## amorphous SiO2 with 4.1 OH per nm², band of the O-H stretch of OH bonded to Si (2 modes per cell) at the reacting site before the step O-H* + SiMe3Cl → O-SiMe3* + HCl, 1.5 nm² cell
PBEsol results
remark: one small patch, and a learned potential made the glass
mean length of the stretching bonds: 0.970 Å

## β-Si3N4(0001) functionalized with NH2 at 6.0/nm² and NH at 6.0/nm², band of the symmetric N-H stretch of hydrogen-bonded NH2 bonded to Si (one mode per cell) at the reacting site after the step N-H* + Hf(MeCp)2Me(OMe) → N-Hf(MeCp)2(OMe)* + CH4, 1.5 nm² cell
rev-vdW-DF2 results
remark: the product may have lower forms
mean length of the stretching bonds: 1.020 Å

## bare AlN(10-10), band of the symmetric N-C stretch of CH3 bonded to N (mixed with the rock of CH3 bonded to N; one mode per cell) at the reacting site after the step SiMe3(NMe2) → SiMe3* + NMe2*, 0.9 nm² cell
rev-vdW-DF2 results
remark: the product may have lower forms
mean length of the stretching bonds: 1.450 Å

## hydroxyl-covered (0001) face of alpha-Al2O3 with 15.3 bridged OH groups/nm², band of the O-H stretch of weakly hydrogen-bonded OH bonded to two Al (mixed with the O-H stretch of OH bonded to two Al; one mode per cell) at the reacting site after the step O-H* + SiH2Cl2 → O-SiH2Cl* + HCl, 1.4 nm² cell
PBEsol results
remark: the product may have lower forms
mean length of the stretching bonds: 0.973 Å

## pristine Cu(111), band of the symmetric Cu-N stretch of NH bonded to C and two Cu (one mode per cell) at the reacting site after the step aniline → NHPh* + H* (aniline dissociates at a bond to H), 0.9 nm² cell
PBEsol results
remark: the product may have lower forms
mean length of the stretching bonds: 2.031 Å

## hydroxylated m-HfO2(-111) with 2.3 terminal and 2.3 bridging OH groups per nm², band of the symmetric C-H stretch of CH3 bonded to N (2 modes per cell) at the reacting site after the step O-H* + SiMe2(NMe2)2 → O-SiMe2(NMe2)* + HNMe2, 1.3 nm² cell
PBEsol results
remark: the product may have lower forms
mean length of the stretching bonds: 1.107 Å

## clean Si(111)-2×2 with adatoms, band of the Si-H stretch of SiH bonded to four Si (one mode per cell) at the reacting site after the step SiH3CH3(g) → SiH2CH3* + H* (at an adatom and the nearest rest atom (bare Si and bare Si)), 1.5 nm² cell
PBEsol results
remark: the product may have lower forms
mean length of the stretching bonds: 1.515 Å

## (3 NH2 + NH3)/GaN(0001) with one adsorbate atop every surface Ga, band of the antisymmetric N-H stretch of weakly hydrogen-bonded NH2 bonded to Ga (the higher in wavenumber of 2 such; 3 modes per cell), 1.0 nm² cell
PBEsol results
remark: the slab has an unscreened polarization field
mean length of the stretching bonds: 1.026 Å